Simulation summary

r²SCAN+rVV10 run on pristine In0.5Ga0.5As(110), etch step *AsH2 + *AsH → *As + AsH3(g) (AsH3 forming from AsH2 and a neighbouring AsH; once the site has reacted with 3 HBr), in-plane cell area of 1.46 nm² (remark: the alloy is an ordered stand-in) finished: As-H distance at the transition state (a bond that the reaction forms) = 2.01 Å, scissile As–H bond length in the transition structure = 1.82 Å, scissile As–Ga bond length in the transition structure = 2.49 Å, scissile As–In bond length in the transition structure = 3.20 Å, transition-state imaginary frequency ν‡ (lower limit) = 798 1/cm
harmonic transition-state theory on RPBE//rev-vdW-DF2 run on HCHO* decomposition to HCO* and H* on the (110) face of molybdenum carrying 2.3 acetylacetonate groups per square nanometer, 1.75 nm² cell, acac: acetylacetonate (remark: the layer has a lower arrangement that the search missed) finished: log10 of the forward rate coefficient in s⁻¹ at 200 °C = 13.0, log10 of the forward rate coefficient in s⁻¹ at 300 °C = 13.1, log10 of the forward rate coefficient in s⁻¹ at 400 °C = 13.1
HSE run on Hf0.5Zr0.5O2:Ag (Pca2₁, 6.25% cation-site substitution, 4.69% of O sites vacant for charge balance), zero stress, single Hf15Zr15Ag2O61 SQS, single domain, axis 1 ∥ long axis, axis 3 ∥ P (fluorite reference) (remark: not checked against measurements) finished: e31 piezoelectric coefficient = 0.51 C m⁻², e32 piezoelectric coefficient = -1.37 C m⁻², e15 piezoelectric coefficient = 0.26 C m⁻², e24 piezoelectric coefficient = 0.79 C m⁻²
DFT-LDA run on B-Y codoped zincblende AlN with 4.17% and 4.17% of the cations replaced, respectively, fully relaxed Al44B2Y2N48 supercell, one special quasi-random structure (remark: the same calculation in HSE06 missed its lab check) finished: theoretical energy band gap (counting any defect levels) = 2.9 eV